Bi₂SSc₄Se in I-4m2, at the lattice parameters of In₄Bi₂SeS; DFT-r2SCAN; mean nearest-neighbor separation: 2.831 angstrom; mean bond length between the Sc site and its 6 nearest neighbours: 3.017 angstrom
MnCr2SiSe6 in R3, +2% biaxial strain in the (0001) plane, other dimensions held; DFT-HSE06; mean nearest-neighbor separation: 2.519 angstrom; d_min(Mn–first shell): 2.630 angstrom; first-shell Mn bond distance (max.): 2.779 angstrom
Hg₃Mg₂SSeTe₃ in C222₁, at the lattice parameters of Mg₂Cd₃SeSTe₃; DFT-r2SCAN; mean nearest-neighbor separation: 2.686 angstrom; mean bond length between the Hg site and its 4 nearest neighbours: 2.701 angstrom
CIn₂S in I-42d, ε = +4.5% along [110], all other strain components zero; DFT-HSE06; mean nearest-neighbor separation: 2.301 angstrom; d_min(In–first shell): 2.190 angstrom; first-shell In bond distance (max.): 2.204 angstrom
HfCdMg2 in P4/mmm, on the lattice of TiCdMg2; DFT-PBEsol; mean nearest-neighbor separation: 2.970 angstrom; mean bond length between the Hf site and its 12 nearest neighbours: 3.007 angstrom
MoNbS₄ in R3m, +1.5% shear deformation between [11-20] and [1-100]; r2SCAN+D3(BJ); mean nearest-neighbor separation: 2.430 angstrom; d_min(Mo–first shell): 2.411 angstrom; first-shell Mo bond distance (max.): 2.426 angstrom
CaF₆Ti in Fm-3m, biaxially strained by +2% in the (001) plane, cell otherwise fixed; DFT-HSE06; mean nearest-neighbor separation: 1.925 angstrom; d_min(F–first shell): 1.871 angstrom; first-shell F bond distance (max.): 1.880 angstrom
Co₈Fe₂Nb in C2/m, +5.4% shear deformation between [010] and [100]; DFT-PBEsol; mean nearest-neighbor separation: 2.383 angstrom; d_min(Fe–first shell): 2.369 angstrom; first-shell Fe bond distance (max.): 2.579 angstrom